Computed values

According to GW (G0W0 from PBE), NaLiCu₂Se₂ (space group #99) has a calculated Eg^dir of 0.858 eV.